TaCl5 on 2×1-reconstructed Si0.5Ge0.5(100) with both atoms of each dimer capped by one Cl, molecular adsorption, coverage 0.82 nm⁻² by HSE06-D3//r2SCAN+rVV10 (remark: not checked against measurements; one random arrangement of the alloy) → adsorption energy E_ads (negative = exothermic) -0.57 eV
MnP-type NiSi(010) / hcp Ti(0001) junction, stacking from bottom to top, 1:4 coincidence cell, strain ≤ 2.7%, close-packed rows rotated by 13° from one crystal to the next by DFT-PBEsol (remark: the same calculation in r2SCAN missed its lab check; an idealized interface; a lower structure may exist) → W_ad (Ti on NiSi) 4.61 J/m2
hydroxylated low-quartz SiO2(0001) with 9.7 geminal Si-OH per nm², etch step (*O)2Si(OH)2 + HI(g) → (*O)2SiI(OH) + H2O(g) (HI replacing OH), 1.44 nm² surface cell by RPBE//r2SCAN+rVV10 (remark: r2SCAN+rVV10 missed its lab check on barriers; a higher saddle may lie on the way; the saddle covers only a later part of the step) → activation barrier relative to the adsorbed state 1.37 eV, energy of the TS referenced to the separated reactants 1.49 eV, effective activation energy E_a,eff (largest uphill climb from any state to a later one, desorption included) 1.49 eV
H_O substitution in the TaN(001)/amorphous HfO2/TaN(001) sandwich, 1.7 Å from the outermost atomic plane of the electrode at interface 1, coordinated by 3 Hf and 1 Ta, 8.0×10¹³ cm⁻² by DFT-PBEsol (remark: one site in one model) → number of electrons donated to the metal gate by the defect, Bader partitioning 0.47, Bader partial charge of H -0.59 e
the gas-phase dissociative ionization e⁻ + SiH2(OMe2) → SiH2⁺ + Me2O + 2 e⁻ by ωB97M-V//ωB97X-D3(BJ) (remark: not checked against measurements) → thermochemical threshold at 0 K 9.87 eV
O in place of one Ti atom 2.2 Å below the TiN(100) surface, oxygen relaxes away from the ideal site by rev-vdW-DF2 (remark: this method missed its lab check on pure metals; run without spin, though it may be magnetic; reference state: run without spin, though it may be magnetic) → energy of segregation from the corresponding site 4.2 Å deep to this site (negative if favorable) -1.40 eV
tetragonal SrTiO3 (No. 140), pair made of a Ti vacancy defect and the H interstitial, defect charge of -3 by DFT (r2SCAN) (remark: such values missed their lab check) → initial-state O 1s BE shift vs. pristine bulk (one atom, 1.5 Å from defect center) 0.26 eV, initial-state O 1s BE shift vs. pristine bulk (one atom, 2.0 Å from defect center) -0.46 eV, initial-state O 1s BE shift vs. pristine bulk (one atom, 2.1 Å from defect center) -0.49 eV, O 1s binding-energy shift from the defect-free crystal in the initial-state approximation (average of 2 atoms 2.2 Å from the defect center) -0.54 eV, initial-state O 1s BE shift vs. pristine bulk (one atom, 2.6 Å from defect center) -0.49 eV
gas-phase reaction Hf(CH3O)(MeCp)2(CH3) + Si(NH2)4 → Hf(MeCp)2(CH3)(NH2) + Si(NH2)3(OCH3), second reactant: a molecular model of an amino group; surface modeled: silicon nitride by PBE0-D3(BJ)//ωB97X-D3(BJ) (remark: not checked against measurements) → ΔH_TS (298 K, singlet, step 2 of 2, vs. separated reactants) 40.1 kJ/mol
aqueous half-reaction [Ru(OH)(H2O)5]²⁺ + H⁺ + e⁻ ⇌ [Ru(H2O)6]²⁺ by LC-ωPBE-D3(BJ)/SMD//B3LYP-D4 with no outer waters (remark: the same calculation in ωB97M-V/SMD missed its lab check; the method's mean absolute error on like measurements is 0.44 V) → standard reduction potential vs. SHE 0.57 V
Ru(0001) (clean surface), reaction HfCp(NMe2)3 → C11H22HfN3* + H* (by C-H scission; HfCp(NMe2)3 = (cyclopentadienyl)tris(dimethylamido)hafnium) at a full inhibitor layer of aniline (bound by aniline → C6H6N* + ½ H2; 1.9 per nm²), less one molecule per cell,, 1.57 nm² supercell by r2SCAN+rVV10 (remark: not checked against measurements) → transition-state energy referenced to the reactants at infinite separation -2.09 eV, activation energy from the adsorbed state 0.47 eV, change in transition-state energy on inhibition, inhibited minus uninhibited, most favourable site on each surface 0.96 eV, energy of the adsorbed products relative to the separated reactants -3.21 eV
α-PbO2-type TiO2 with 4 Al for Ti and 4 Ta for Ti in 8 formula units, lowest arrangement found, stress-free, space group P2/c by r2SCAN+rVV10 (remark: not checked against measurements; the α-PbO2-type cell's phonons weren't tested) → avg. bond distance for Al 1.908 Å, effective CN of Al atoms 6, avg. bond distance for Ta 1.973 Å, effective CN of Ta atoms 5.6
beta-Si3N4, Os substituting for Si, total magnetic moment 2 μB for q = +2 and 1 μB for q = +1 by HISS (remark: the spin is unsure; such barriers missed their lab check, and real ones can be far lower) → ΔE_b for hole capture, q = +1 (classical, from potential energy curves along the configuration coordinate) 0.02 eV, ΔE_b for h⁺ capture (Marcus), initial charge state +1 0.02 eV
Hf3AlN (No. 63), geometry optimized at the r²SCAN level, axis convention a < c < b by DFT (r2SCAN) → Fermi velocity averaged over the Fermi surface 4.93 ×10⁵ m/s
CaNi2P2 (No. 139) by r2SCAN + Boltzmann transport (remark: this method missed its lab check) → a-axis electron mean free path at 295 K, ρλ/ρ_ph 7.69 nm, c-axis electron mean free path at 295 K, ρλ/ρ_ph 10.8 nm, current-weighted electron mean free path along the a axis at 295 K 9.53 nm, c-axis electron mean free path at 295 K (current-weighted average) 11.9 nm
Mg/1H-MoSe2 free-standing monolayer with one Se2 double vacancy, both Se atoms of a column removed (one Mg atom) by r2SCAN+rVV10 (remark: not checked against measurements) → permeation barrier across the sheet, referenced to the landing site 2.22 eV
the gas-phase dissociation C3F8⁻ (much stretched) → n-C3F7 + F⁻, parent molecule: octafluoropropane by ωB97M-V//ωB97X-D3(BJ) (remark: not checked against measurements; the ion is at best metastable) → ΔE of dissociation at 0 K 1.86 eV